{"formula": "rhombohedral CaCo₃SiGe₃O₁₂", "sg": "R3̄, rhombohedral", "xc": "LDA+U", "remark": "doubtful", "reciprocal of the direction-averaged inverse hole effective mass [m0]": 4.408}
{"formula": "beta-SnS", "lab value": "SnS (orthorhombic, Pnma): hole mass 0.95 m_e (density-of-states)", "xc": "LMBJ", "reciprocal of the direction-averaged inverse hole effective mass [m0]": 0.165}
{"formula": "rhombohedral Li₃WO₃H₃", "sg": "R3, rhombohedral", "xc": "TASK", "remark": "doubtful", "reciprocal of the direction-averaged inverse hole effective mass [m0]": 3.603}
{"formula": "AgBGeS4", "sg": "I-4", "xc": "MS0", "reciprocal of the direction-averaged inverse hole effective mass [m0]": 2.053}
{"formula": "triclinic C₈H₁₀N₂Se₆", "sg": "P1, triclinic", "xc": "MS1", "remark": "doubtful: the gap is so narrow that the bands may be inverted", "reciprocal of the direction-averaged inverse hole effective mass [m0]": 2.641}
{"formula": "hexagonal BI₃", "sg": "P6₃/m, hexagonal", "case": "at 6 GPa", "xc": "TASK", "reciprocal of the direction-averaged inverse hole effective mass [m0]": 0.601}
{"formula": "Ba2Sr2Se3Te", "sg": "I4/mmm", "xc": "PBEsol", "reciprocal of the direction-averaged inverse hole effective mass [m0]": 0.374}
{"formula": "monoclinic LaAlTeSe", "sg": "Pm, monoclinic", "xc": "PBEsol", "remark": "doubtful: the gap is so narrow that the bands may be inverted", "reciprocal of the direction-averaged inverse hole effective mass [m0]": 0.168}